Computed values

We ran PBE+rVV10L on the Ti2Ag (0 0 1) surface (I4/mmm) (11.8 Å thin film) (remark: doubtful: it includes the strain energy of another functional's geometry) and found that its surface energy σ is 2.9 J/m^2.
We ran GGA-PBE on the RhSi (0 1 0) surface (P21/c) (9.2 Å thin film) and found that its surface energy σ is 1.7 J/m^2.
When the (110) surface of rock-salt TiN (Fm-3m) (8.9 Å film) is calculated with r²SCAN, the surface energy σ is 2.9 J/m^2.
We ran PBE+D3(BJ) on the CdHgZnTe3 (11-20) surface (P3m1) (9.0 Å thin film) (remark: doubtful: it includes the strain energy of another functional's geometry) and found that its surface energy σ is 0.3 J/m^2.
When the MgGeN2 (11-20) surface (P3m1) (9.6 Å thin film) is calculated with LAK (remark: doubtful: it includes the strain energy of another functional's geometry), the surface energy σ is 1.3 J/m^2.
When the HfTiO4 (0 1 0) surface (P21212) (10.1 Å thin film) is calculated with TPSS (remark: doubtful: it includes the strain energy of another functional's geometry), the surface energy σ is 1.3 J/m^2.
We ran GGA-PBE on the PdNi (11-20) surface (R-3m) (8.0 Å thin film) (remark: doubtful: it includes the strain energy of another functional's geometry) and found that its surface energy σ is 1.7 J/m^2.
When the (11-20) surface of In3Ga2P2As3 (R3m) (6.2 Å film) is calculated with LDA (remark: doubtful: it includes the strain energy of another functional's geometry), the surface energy σ is 0.8 J/m^2.